Computed values

Compound & Case & Method & Remark & Electrostatic potential step at s = 5.43 Å (vacuum above minus below) [V] \\
\hline
α-In$_2$Se$_3$-like monolayer In$_2$S$_3$ & uniform polarization reversal at fixed lattice, starting with the fourfold metal below and sixfold above, s is the path length over all atoms & r2SCAN+rVV10 & not checked against measurements & 1.64 \\